Computed values

Crystal  Symmetry  System  Theory  Result
half-Heusler MgNiSb  F-43m  -  LDA  DOS near E$_{F}$ (about ±0.2 eV) 0.461 states/eV per atom; average electron speed at the Fermi level 6.980 10⁵ m/s
RuNiGe  P4/nmm  -  LDA  DOS near E$_{F}$ (about ±0.2 eV) 1.422 states/eV per atom; DOS spin polarization near E$_{F}$ -9.08 %; maximum atom-resolved spin moment 0.220 μB
Ti$_{2}$WNi  Fm$\bar{3}$m  +0.5% uniaxial deformation along [001]  HSE  DOS near E$_{F}$ (about ±0.2 eV) 0.307 states/eV per atom; average electron speed at the Fermi level 3.891 10⁵ m/s; total energy per atom referenced to zero strain 0.271 meV atom⁻¹; uniaxial stress (tension positive) 1.260 GPa
Sn2GeSi  Pmm2  +0.75% biaxial strain in the (001) plane  LDA  DOS near E$_{F}$ (about ±0.2 eV) 0.041 states/eV per atom; total energy per atom referenced to zero strain 0.976 meV atom⁻¹; average of the two in-plane principal stresses (tension taken as positive) 0.768 GPa
LaIrAl  P$\bar{6}$2m  -  vdW-DF-cx  DOS near E$_{F}$ (about ±0.2 eV) 0.767 states/eV per atom
BaSr$_{3}$Co$_{2}$Pd$_{2}$N$_{2}$  Fmmm  -0.5% biaxial strain parallel to (010)  r²SCAN  DOS near E$_{F}$ (about ±0.2 eV) 0.397 states/eV per atom; total energy per atom referenced to zero strain 0.658 meV atom⁻¹; average of the two in-plane principal stresses (tension taken as positive) -1.041 GPa
NiTaP$_{2}$  P6$_{3}$/mmc  -  GGA-PBEsol  DOS near E$_{F}$ (about ±0.2 eV) 0.402 states/eV per atom; arithmetic mean of the Voigt and Reuss shear moduli 111.7 GPa; VRH-averaged elastic modulus E 283.0 GPa; stiffness matrix element C11 309.6 GPa; stiffness matrix element C12 146.7 GPa; stiffness matrix element C13 131.5 GPa
TiNbAl$_{2}$  P4/mmm  -  OFR2  DOS near E$_{F}$ (about ±0.2 eV) 0.594 states/eV per atom; average electron speed at the Fermi level 4.781 10⁵ m/s
Zr$_{8}$Pd  I4/mmm  -  LDA  DOS near E$_{F}$ (about ±0.2 eV) 1.505 states/eV per atom
InAl3N3Sb  P3m1  -  HSE  DOS near E$_{F}$ (about ±0.2 eV) 0.136 states/eV per atom
rutile iridium oxide  -  -2% uniaxial deformation along [100]  revTPSS  DOS near E$_{F}$ (about ±0.2 eV) 0.500 states/eV per atom; total energy per atom referenced to zero strain 1.154 meV atom⁻¹; uniaxial stress (tension positive) -1.583 GPa
HfZr$_{3}$CN$_{3}$  Pm$\bar{3}$m  -  r²SCAN  DOS near E$_{F}$ (about ±0.2 eV) 0.276 states/eV per atom; arithmetic mean of the Voigt and Reuss shear moduli 170.9 GPa; VRH-averaged elastic modulus E 421.3 GPa; stiffness matrix element C11 553.1 GPa; stiffness matrix element C12 117.6 GPa; stiffness matrix element C44 145.2 GPa
Au3Ag4  Immm  +3.6% uniaxial strain along [010], other dimensions held  HSEsol  DOS near E$_{F}$ (about ±0.2 eV) 0.208 states/eV per atom; total energy per atom referenced to zero strain 9.970 meV atom⁻¹; uniaxial stress (tension positive) 5.031 GPa
ScHfTi$_{2}$P$_{2}$  I4mm  -  r²SCAN  DOS near E$_{F}$ (about ±0.2 eV) 0.641 states/eV per atom; isotropically averaged Drude plasma energy 3.755 eV; unscreened plasma energy in the basal plane 4.253 eV; bare c-axis plasma frequency ω$_{p}$,c 2.472 eV; direction-averaged ρλ 13.69 10⁻¹⁶ Ω m²; ρ$_{0λ}$ within the basal plane 10.70 10⁻¹⁶ Ω m²
Nb$_{4}$B$_{2}$SnTe  P$\bar{6}$m2  -  MS-PBEl  DOS near E$_{F}$ (about ±0.2 eV) 0.402 states/eV per atom
AuSnSb  P3m1  at a pressure of 6 GPa  HSE12s  DOS near E$_{F}$ (about ±0.2 eV) 0.356 states/eV per atom; average electron speed at the Fermi level 13.37 10⁵ m/s
Zr$_{2}$BiSb  R3m  -  r²SCAN  DOS near E$_{F}$ (about ±0.2 eV) 0.290 states/eV per atom; average electron speed at the Fermi level 2.914 10⁵ m/s
LaCu$_{2}$Ga$_{3}$  P6/mmm  -0.8% biaxial strain parallel to (10$\bar{1}$0)  HISS  DOS near E$_{F}$ (about ±0.2 eV) 0.229 states/eV per atom; total energy per atom referenced to zero strain 1.261 meV atom⁻¹; average of the two in-plane principal stresses (tension taken as positive) -1.251 GPa
V$_{3}$Cr  P4/mmm  -  r²SCAN  DOS near E$_{F}$ (about ±0.2 eV) 1.409 states/eV per atom; average electron speed at the Fermi level 3.723 10⁵ m/s
Pt$_{3}$Rh  P$\bar{6}$m2  with the lattice vectors of Pt$_{3}$Au  HSE  DOS near E$_{F}$ (about ±0.2 eV) 0.607 states/eV per atom; DOS spin polarization near E$_{F}$ -51.16 %; maximum atom-resolved spin moment 1.650 μB
Nb$_{2}$MoPt  P4/mmm  with the lattice vectors of Nb$_{2}$MoCu  SCAN  DOS near E$_{F}$ (about ±0.2 eV) 0.856 states/eV per atom; average electron speed at the Fermi level 3.940 10⁵ m/s
CdMn$_{2}$NAs  Cmcm  -  optB88-vdW  DOS near E$_{F}$ (about ±0.2 eV) 0.520 states/eV per atom; maximum atom-resolved spin moment 1.837 μB
Sr$_{4}$ZnIn  P4/mmm  +2.4% uniaxial deformation along [001]  LDA  DOS near E$_{F}$ (about ±0.2 eV) 0.609 states/eV per atom; total energy per atom referenced to zero strain 1.421 meV atom⁻¹; uniaxial stress (tension positive) 0.627 GPa
Ta$_{2}$CN  P$\bar{3}$m1  -  HSE  DOS near E$_{F}$ (about ±0.2 eV) 0.352 states/eV per atom